Calculated properties

r2SCAN+rVV10 gives Hf5Ag3B [P6_3/mcm] a net magnetization of 0.00 μ_B/atom. r2SCAN+rVV10 predicts that ordered Cs0.5K0.5I [R-3m] has a net magnetization of 0.00 μ_B/atom. r2SCAN+rVV10 predicts that RhRuF6 [R-3] has a net magnetization of 0.00 μ_B/atom. r²SCAN gives Ta2Be2B2H [P-6m2] a net magnetization of 0.00 μ_B/atom.